DFT results

Crystal & Space group & System & Method & Remark & Result \\
\hline
ordered MoS$_{0.5}$Se$_{0.5}$Te & Cm & two-dimensional (2D) nanosheet, 4-layer & rVV10 & doubtful & conduction-band effective mass 0.74 mₑ \\
Ru3Ir & P63/mmc & (0001) surface, 8.6 Å film & r2SCAN & - & workfunction 5.2 eV \\
TaPt$_9$Ga$_2$ & P4/mmm & - & PBEsol & - & average DOS within approximately ±0.4 eV of the Fermi level 0.414 states/eV per atom \\
KHgTlTe & F-43m & Bi substituting for Te, 1 in 8 & PBEsol & - & ΔE$_{sub}$ 1.6 eV \\
Sc$_4$Rh$_2$CoPd & R$\bar{3}$m & - & PET-OMat-S (machine-learned potential) & - & volume 17 Å³/atom \\
SrCaSn & F-43m & (110) surface, 16.3 Å film & PBEsol & - & CBM depth below vacuum 2.9 eV \\
Cd3Hg3SeTe5 & P3m1 & - & Stillinger-Weber (force field) & - & G$_H$ 17.67 GPa; Hill-averaged Young's modulus 46.73 GPa; elastic stiffness c11 69.13 GPa; elastic stiffness c12 33.12 GPa; elastic stiffness c13 29.51 GPa; elastic stiffness c33 71.46 GPa \\
In3PSb2 & P-3m1 & - & PET-MAD-S 1.6 (machine-learned potential) & - & G$_H$ 23.16 GPa; Hill-averaged Young's modulus 61.25 GPa; elastic stiffness c11 84.65 GPa; elastic stiffness c12 39.75 GPa; elastic stiffness c13 47.24 GPa; elastic stiffness c33 79.87 GPa \\
Heusler MnRu$_2$Sn & - & (110) surface, film 4.3 angstroms in thickness & r²SCAN+rVV10 & not the ground state; doubtful & magnetic moment 0.5 Bohr magnetons per atom \\
CrSi & P4/nmm & (101) surface, 10.3 Å film & PBEsol & - & surface energy γ 2.9 J/m^2 \\
ScNb2O6 & P21/c & (001) surface, 11.3 Å film & PBEsol & - & calculated band-gap energy 0.5 eV \\
Y2V2O7 & Fd-3m & In substituting for V, 1 in 8 & HSE06 & doubtful: the run may have ended in a false, metastable or unconverged electronic or spin state & average DOS within approximately ±0.4 eV of the Fermi level 0.095 states/eV per atom; spin polarization near E$_F$ 100 % \\